Calculated properties

formula & system & method & remark & net Al growth per cycle (400 °C) [atoms/nm²] & net Ni growth per cycle (400 °C) [atoms/nm²] \\
\hline
thermal ALD of Ni2Al3 on Al-terminated Ni2Al3(10-11) from Ni(Me-amd)2, then Al(N(CH3)2)3, then H2 & doses: 10 Pa for 2 s then 100 Pa for 10 s then 100 Pa for 10 s, with 5 s purges, Me-amd: N,N'-dimethylacetamidinate & a mean-field microkinetic model on rev-vdW-DF2 (worse than guessing on published processes) & this model missed its lab check; growth from the precursor alone may be false; the precursor already loosens a ligand as it lands; the model has no sink for the precursor's carbon, so any that stays limits growth; saturation is unsure, as dense layers rebuild the surface; by-products leave only because the model's crowding weakens their binding; unlimited, CVD-like growth from an endless supply of gas, off the film's composition, with solid C favoured & 0.00 & 130000 \\